| Compound | Case | Method | Remark | ΔE$_{ads}$ (negative means binding) [eV] |
|---|---|---|---|---|
| Hf(NMe2)4 adsorbed on bare anatase TiO2(001) | coverage 0.78 per nm², intact | RPBE-D3//r²SCAN+rVV10 | not checked against measurements; the real surface's reconstruction is left out; the surface is metastable, as it has a lower form; at best metastable, as a reacted form is lower in r2SCAN+rVV10; a bond of the surface opens | -4.02 |
| WF6 adsorbed on hydroxylated α-Al2O3(0001), with 5.1 terminal OH and 5.1 bridging OH per nm² | coverage 0.73 per nm², intact | r²SCAN+rVV10 | not checked against measurements; at best metastable, as a reacted form is lower in r2SCAN+rVV10 | -1.13 |